First-principles data

Crystal, Symmetry, Case, Theory, Remark, Result
GaAl3O6, R-3, "+2% biaxial strain in the (0001) plane, other dimensions held", PBEsol, -, E_strain 11.72 meV atom⁻¹; ⟨σ∥⟩ (tension positive) 10.01 GPa
trigonal ordered In₀.₅Al₀.₅Sb, "P3m1, no. 156", +3.6% shear strain between [11-20] and [0001], PBEsol, -, E_strain 2.465 meV atom⁻¹; shearing stress 0.687 GPa
orthorhombic Co1 Mn1 Pd1 Pt1, "Pmmm, no. 47", -1.6% uniaxial strain along [010], MACE-MPA-0 (machine-learned potential), -, "E_strain 1.687 meV atom⁻¹; σ (uniaxial, tension positive) -2.340 GPa"
orthorhombic ordered W₀.₅Mo₀.₅, "Cmmm, no. 65", -2% biaxial strain in the (100) plane, EAM (force field), -, E_strain 21.56 meV atom⁻¹; ⟨σ∥⟩ (tension positive) -10.90 GPa
trigonal C3 Pb1 Sn2, "P3m1, no. 156", "-3% uniaxial strain along [0001], other dimensions held", PBE+D3, -, "E_strain 12.71 meV atom⁻¹; σ (uniaxial, tension positive) -8.128 GPa"
orthorhombic ordered Sn₀.₅₆₂₅Si₀.₄₃₇₅, "Cmm2, no. 35", +1.6% biaxial strain in the (001) plane, MACE-MPA-0 (machine-learned potential), -, E_strain 2.903 meV atom⁻¹; ⟨σ∥⟩ (tension positive) 1.012 GPa
N-phase sodium niobium oxide, -, -0.75% uniaxial strain along [0001], PBE, -, "E_strain 0.398 meV atom⁻¹; σ (uniaxial, tension positive) -1.166 GPa"
tetragonal Ba1 Cu2 O5 Y1, "P4/mmm, no. 123", "-2.25% biaxial strain in the (001) plane, other dimensions held", r²SCAN, doubtful, E_strain 18.77 meV atom⁻¹
alpha-Si3N4, P31c, +0.8% biaxial strain in the (0001) plane, vdW-DF-cx, doubtful: it includes the strain energy of another functional's geometry, E_strain -2.455 meV atom⁻¹
tetragonal In1 Pd1 Sn4 Y2, "P4/mmm, no. 123", +1.5% uniaxial strain along [110], PET-OMat-S (machine-learned potential), -, "E_strain 1.023 meV atom⁻¹; σ (uniaxial, tension positive) 0.889 GPa"
wurtzite cuprous chloride, "P6₃mc, no. 186", -3% uniaxial strain along [11-20], PBE, -, "E_strain 1.732 meV atom⁻¹; σ (uniaxial, tension positive) -0.841 GPa"
orthorhombic ordered InTe₀.₅S₀.₅, "Ima2, no. 46", "+2% uniaxial strain along [100], other dimensions held", r²SCAN, -, "E_strain 2.395 meV atom⁻¹; σ (uniaxial, tension positive) 1.316 GPa"
cubic titanium orthosilicate (TiSiO₄), "F4̄3m, no. 216", +1.2% shear strain between [110] and [001], HSE06, doubtful: it includes the strain energy of another functional's geometry, E_strain 0.384 meV atom⁻¹
tetragonal Fe2 Si3, "P4̄c2, no. 116", +2.25% biaxial strain in the (001) plane, PET-OMAD-S (machine-learned potential), -, E_strain 14.27 meV atom⁻¹; ⟨σ∥⟩ (tension positive) 8.388 GPa
trigonal Mg3 Se1 Te2, "P3m1, no. 156", "+1% biaxial strain in the (0001) plane, other dimensions held", r²SCAN+D4, -, E_strain 1.744 meV atom⁻¹; ⟨σ∥⟩ (tension positive) 0.934 GPa
hexagonal Mo2 Ni3 P1, "P6₃/mmc, no. 194", "-2.25% biaxial strain in the (10-10) plane, other dimensions held", SevenNet-l3i5 (machine-learned potential), -, E_strain 25.41 meV atom⁻¹; ⟨σ∥⟩ (tension positive) -16.12 GPa